First-principles data

ScHfSi4 (Amm2)
functional: r2SCAN
permittivity at 633 nm (ε1): 5.1
permittivity at 633 nm (ε2): 25

KPRh (P4/nmm)
functional: r2SCAN+rVV10
permittivity at 633 nm (ε1): 2.8
permittivity at 633 nm (ε2): 4.4

LaNiSn$_2$ (Cmcm)
functional: r2SCAN
permittivity at 633 nm (ε1): 1.9
permittivity at 633 nm (ε2): 17

MgRu$_2$Y$_4$Zn (R$\bar{3}$m)
functional: r2SCAN
permittivity at 633 nm (ε1): 4.1
permittivity at 633 nm (ε2): 14

CuGa$_4$La$_2$Ni$_3$ (P$\bar{4}$m2)
functional: r2SCAN
permittivity at 633 nm (ε1): -7.3
permittivity at 633 nm (ε2): 14

Nd5Si3C (P6_3/mcm, no. 193)
functional: r2SCAN
permittivity at 633 nm (ε1): 5.9
permittivity at 633 nm (ε2): 15

NbTa$_{10}$ (C2/m)
functional: r2SCAN
permittivity at 633 nm (ε1): -4.4
permittivity at 633 nm (ε2): 6.6

In$_5$SrZn$_2$ (Immm)
functional: r2SCAN
permittivity at 633 nm (ε1): -25
permittivity at 633 nm (ε2): 30

PRh$_{12}$Sc$_4$ (Im$\bar{3}$m)
functional: r2SCAN
permittivity at 633 nm (ε1): -4.7
permittivity at 633 nm (ε2): 21

indium metal (P4$_1$32)
functional: r2SCAN
permittivity at 633 nm (ε1): -40
permittivity at 633 nm (ε2): 17

SnHfBiO6 (P4_2nm, no. 102)
functional: r2SCAN
permittivity at 633 nm (ε1): 5.5
permittivity at 633 nm (ε2): 2.1

AlGa$_4$Hf (P2$_1$/m)
functional: r2SCAN
permittivity at 633 nm (ε1): -5.6
permittivity at 633 nm (ε2): 42